Ba$_{2}$CuO$_{3}$ [Immm, orthorhombic], under uniaxial strain of +1% in the [001] direction, other dimensions fixed | PET-MAD-S 1.6 (machine-learned potential) (remark: without LO-TO splitting) | top zone-centre optical mode: 438 cm-1
Al2NP [P-4m2] | PBEsol+D4 (remark: without LO-TO splitting) | top zone-centre optical mode: 637 cm-1